Simulation summary

crystal; system; theory; remark; shortest I-Co bond length between adsorbate and surface [Å]
HI on bare CoSi₂(111) terminated by a Si-Co-Si trilayer; non-dissociative adsorption, θ = 0.91 nm⁻²; RPBE; at best metastable, as a reacted form is lower in r2SCAN+rVV10; 2.69